GW (G0W0@HSE06) gives Cs2SnHgBr6 (R-3) (+3.6% biaxial strain in the (0001) plane) a theoretical energy gap of 1.5 eV.
DD-RSH-CAM predicts that Li2TeF6 (P-31m, No. 162) has a theoretical energy gap of 7.8 eV.
HSEsol gives LiCuInAlTe4 (I-4) (+2% uniaxial strain along [110]) a theoretical energy gap of 2.0 eV.
DFT-PBEsol predicts that BeCu2Br4 (I-42m, No. 121) has a theoretical energy gap of 1.9 eV.
GW (G0W0@PBEsol) gives AsOF (Pna21, No. 33) a theoretical energy gap of 6.5 eV.
MN15-L predicts that YHBr2 (P63/mmc) (+2.4% biaxial strain in the (0001) plane, other dimensions held) has a theoretical energy gap of 4.4 eV.
B1WC gives Pb3SnSe3Te (R3m, No. 160) a theoretical energy gap of 0.8 eV.
HSE06+D3(BJ) predicts that InAl3TeSe3 (Cm, No. 8) has a theoretical energy gap of 1.5 eV.
HISS gives Ba2ScTiO6 (Fm-3m, No. 225) a theoretical energy gap of 0.0 eV.
DFT-PBEsol gives AgSbS (C2/m, No. 12) (pressure: 6 GPa) a theoretical energy gap of 0.0 eV.
hybrid DFT (HSE06) gives Si5C3Ge2 (I-4m2, No. 119) (biaxial ε_∥ = +0.8%, (001) plane) a theoretical energy gap of 0.0 eV.
TPSSh gives Mg8SeSTe6 (Pm) a theoretical energy gap of 3.2 eV.